compound  symmetry  system  theory  remark  result
Ba3MnSn2O9 (10-10)  P-3m1, No. 164  half a plane of O termination above BaSnO, 2 O and BaSnO, from the bulk band edges  HSE06  -  valence band maximum below the vacuum level 7.37 eV
YMo6Se8  R-3, No. 148  -  r²SCAN  -  volume per atom 20.6 Å^3/atom
Mg0.889Zn0.111Se  F-43m  random alloy  r²SCAN+rVV10  -  average magnesium–selenium nearest-neighbour (NN) separation 2.56 Å; average zinc–selenium nearest-neighbour (NN) separation 2.47 Å
Zn3In2Se6  R3, No. 146  H at an interstitial site (H_i), in the growth environment that most promotes this defect  r²SCAN+rVV10 with HSE06 band edges  -  defect formation enthalpy with the Fermi energy at midgap 1.34 eV
ErNiGa (001)  Pnma, No. 62  Er termination above Ni  r²SCAN  -  γ_surf 1.73 J m-2
GdCoC (101)  P42/mmc, No. 131  half a plane of Co termination above Gd  r²SCAN  -  magnetic moment within the atomic spheres of the uppermost Co atoms 1.44 μ_B; magnetic moment within the atomic spheres of the uppermost Gd atoms 6.94 μ_B
YNi2Al3 (0001)  P6/mmm, No. 191  YNi6Al3 termination above Y2Al6  r²SCAN  -  WF 4.34 eV
bulk 2H-MoS2  -  interstitial W (W_i) diffusion, neutral charge state, unpaired electrons: 2  r²SCAN  r2SCAN's barrier changed by +0.12 eV from the smaller supercell to the larger, so it may not be converged in the cell's size; In r2SCAN a form with the displaced host atom further from the guest, or the host further rearranged, lies up to 0.1 eV below the lowest compact form  migration barrier in the (0 0 1) plane 1.12 eV
MgZn3S4  P-43m, No. 215  Gd incorporated on the Zn sublattice (Gd_Zn)  HSE06  4f levels left out  E(+/0) - E_VBM 3.52 eV; donor ionization energy (+/0) 0.05 eV; acceptor ionization energy (0/-) 3.56 eV; E_CBM - E(0/-) 0.01 eV
SrZr(PO4)2  P-1, No. 2  Ho incorporated on the Sr sublattice (Ho_Sr)  r²SCAN with HSE06 band edges  further charges may be stable; 4f levels left out  E(+/0) - E_VBM 4.68 eV; donor ionization energy (+/0) 1.41 eV
AlTaO4  C2/m, No. 12  Co incorporated on the Ta sublattice (Co_Ta), in the growth environment that most promotes this defect  r²SCAN with HSE06 band edges  -  defect formation energy ΔHD,q (q = +2, EF = EV) 1.65 eV; defect formation energy ΔHD,q (q = +1, EF = EV) 2.18 eV; defect formation energy ΔHD,q (q = 0, EF = EV) 3.39 eV; defect formation energy ΔHD,q (q = -1, EF = EV) 5.05 eV; defect formation energy ΔHD,q (q = -2, EF = EV) 7.99 eV; defect formation energy ΔHD,q (q = -3, EF = EV) 13.15 eV
Ru2CrGe  Fm-3m  (111) surface, ending in half a plane of Ru over Cr  r²SCAN  -  WF 4.30 eV